Computed values

- Pb₄CdTe₅, (100) slab, about 8 Å thick ({322} on the underlying cubic axes), with Se for the outermost Te: r²SCAN ionization potential 4.73 eV
- Cu₇GaAl₄ (001) surface [P1̄], 6.3 Å film: GGA-PBEsol surface energy 1.21 J/m²
- Pt₂Au₂Cu₃ (001) surface [P1̄], 12.3 Å film: MACE-MPA-0 (machine-learned potential) surface energy 1.37 J/m²
- Pb₄SnS₃Se₂ (010) surface [Imm2], 11.9 Å film: HISS+SOC calculated band gap 1.30 eV
- 6R-TaSe₂ [R3m], substitutional chromium impurity at the tantalum site (site 1 of 2), 1 in 8: r2SCAN+rVV10 (remark: doubtful: it includes the strain energy of another functional's geometry) substitution energy 0.32 eV
- Sr₂Sc₂Bi₂S (100) surface [I4/mmm], 9.7 Å film: DFT-LDA work function 2.41 eV
- TiMo₂W₃PtAl [P1]: HSE volume 15.4 Å³ per atom
- Rb₂ZnAsH (010) surface [P2₁/m], 8.4 Å film: BEEF-vdW ionization potential 2.72 eV
- CuAsTe₃ (110) surface [Cmc2₁], 12.4 Å film: optPBE-vdW electron affinity 4.40 eV
- Ag₃CuAl₂ (110) surface [P4mm], 4.3 Å film: HSE work function 4.20 eV
- VInO₃ [R3c]: r²SCAN (remark: doubtful: the gap is so narrow that the bands may be crossed or inverted) calculated band gap 0.06 eV
- ordered In₀.₆Al₀.₄P₀.₆Sb₀.₄ (010) surface [Cm], 8.4 Å film: HSE mean distance to the nearest neighbour 2.482 Å, distance between the film's outermost nuclei 7.580 Å, shortest distance between two atoms 2.325 Å